First-principles data

formula	functional	remark	Φ_Bn [eV]	Φ_Bp [eV]
film of molybdenum disilicide on silicon(111), with segregated S	r²SCAN with HSE06 band edges	this method failed its lab check	0.42	0.70
film of trivanadium silicide on zinc sulfide (110)	r²SCAN with HSE06 band edges	this method failed a lab check: a barrier's change between two contacts on one III–V crystal; this method failed a lab check: a barrier's change between two nitrides or other such compounds on Si or Ge	1.98	1.37